Q: What does transition-state theory on HSE06-D3(BJ)//r2SCAN+rVV10 give for the etch step (*Ge)Si(OH)3 + H2O(g) → *GeH + Si(OH)4(g) (H2O breaking the last Si-Ge back bond) on Ge(111), with one H on each top Ge atom (1.25 nm² cell) (remark: r2SCAN+rVV10 missed its lab check on barriers)?
A: The decadic logarithm of the barrier-crossing frequency per vacant site in s⁻¹ from the gas at 1 Torr and 25 °C is -12.0, the decadic logarithm of the barrier-crossing frequency per vacant site in s⁻¹ from the gas at 1 Torr and 250 °C is -6.0, the decadic logarithm of the barrier-crossing frequency per vacant site in s⁻¹ from the gas at 1 Torr and 600 °C is -2.8, the log10 of the rate constant in s⁻¹ for reaction from the adsorbed state at 25 °C is -8.4, the log10 of the rate constant in s⁻¹ for reaction from the adsorbed state at 250 °C is 0.4 and the log10 of the rate constant in s⁻¹ for reaction from the adsorbed state at 600 °C is 5.0.

Task: estimate the transition-state theory on HSE06-D3(BJ)//r2SCAN+rVV10 result for the reaction O-Co(MeCp)* + H2O → O-Co(OH)* + MeCpH (co-reactant's ligand exchange; following O-H* + Co(MeCp)2 → O-Co(MeCp)* + MeCpH; the grafted Co is bonded to one O and one OH of the surface) on α-cristobalite SiO2(101) with 4.9 single silanols per nm² (1.63 nm² cell) (remark: r2SCAN+rVV10 missed its lab check on barriers; a higher saddle may lie on the way; a spin crossing wasn't calculated; the products lie above the transition state; the reference surface relaxed to a lower form).
Answer: log10 of the number of barrier crossings per second per free site from the gas at 1 Torr, 100 °C -3.3, log10 of the number of barrier crossings per second per free site from the gas at 1 Torr, 200 °C -2.3, log10 of the number of barrier crossings per second per free site from the gas at 1 Torr, 300 °C -1.6, log10 of the number of barrier crossings per second per free site from the gas at 1 Torr, 400 °C -1.2, log10 of the rate constant in s⁻¹ from the adsorbed state at 100 °C 3.6 and log10 of the rate constant in s⁻¹ from the adsorbed state at 200 °C 5.5

Task: estimate the transition-state theory on r2SCAN+rVV10 result for the etch step (*Si)2(*SiH)Si• + CHF3(g) → (*Si)2(*SiH)SiF + CHF2(g) (the dangling bond taking F from CHF3) on Si(100)(2×1) with two H atoms per dimer (one on each Si) (1.18 nm² surface cell) (remark: this method missed its lab check on barriers; semilocal DFT tends to lower or remove radicals' barriers).
Answer: decadic logarithm of the barrier-crossing frequency per vacant site in s⁻¹ from the gas at 1 Torr and 25 °C -13.7, decadic logarithm of the barrier-crossing frequency per vacant site in s⁻¹ from the gas at 1 Torr and 250 °C -6.5, decadic logarithm of the barrier-crossing frequency per vacant site in s⁻¹ from the gas at 1 Torr and 600 °C -2.4, log10 of the rate constant in s⁻¹ for reaction from the adsorbed state at 25 °C -6.1 and log10 of the rate constant in s⁻¹ for reaction from the adsorbed state at 250 °C 2.1